Crystal & System & Theory & Remark & Electronic reaction energy [eV] & Reaction free energy with each gas at 1 bar (200 °C) [eV] & Reaction free energy with each gas at 1 bar (300 °C) [eV] & Reaction free energy with each gas at 1 bar (400 °C) [eV] \\
\hline
reaction MoO2(acac)2(g) + 9 H2(g) → Mo(s) + 5 C2H4(g) + 6 H2O(g) & acac: acetylacetonate & rev-vdW-DF2 & this method missed its lab check, putting depositions too far uphill & 1.50 & 0.76 & 0.37 & 0.01 \\
reaction MoCl4(g) + 3 SiH4(g) → MoSi2(s) + SiCl4(g) + 6 H2(g) & - & r2SCAN+rVV10//rev-vdW-DF2 & this method missed its lab check, putting depositions too far uphill & -4.33 & -5.62 & -5.85 & -6.10 \\
reaction RuH2(PF3)4(g) + 4 O3(g) → Ru(s) + 4 POF3(g) + H2(g) + 4 O2(g) & - & optB88-vdW//rev-vdW-DF2 & this method missed its lab check, putting depositions too far uphill & -14.40 & -16.92 & -17.44 & -17.94 \\
the reaction Rh(acac)(cod)(g) + 11 O2(g) → Rh(s) + 11 CO2(g) + 2 CO(g) + 19/2 H2(g) & acac: acetylacetonate, cod: 1,5-cyclooctadiene & RPBE//rev-vdW-DF2 & this method missed its lab check, putting depositions too far uphill & -39.96 & -47.96 & -49.28 & -50.63 \\
reaction IrCp(CO)2(g) + 1/2 H2(g) → Ir(s) + CpH(g) + 2 CO(g) & - & optB88-vdW//rev-vdW-DF2 & this method missed its lab check, putting depositions too far uphill & 1.11 & -0.01 & -0.24 & -0.46 \\
the reaction Ni(iPr-dad)2(g) + 2 SiH2Cl2(g) → NiSi(s) + SiCl2(g) + 2 CH3CN(g) + 5 C2H2(g) + 2 HCN(g) + 8 H2(g) + 2 HCl(g) & iPr-dad: 1,4-diisopropyl-1,4-diazabutadiene & optB88-vdW//rev-vdW-DF2 & this method missed its lab check, putting depositions too far uphill & 21.54 & 7.06 & 4.55 & 2.02 \\